At the PBEsol level, monoclinic Cu₂SiS₃ shows a volume of 17.1 Å³ per atom.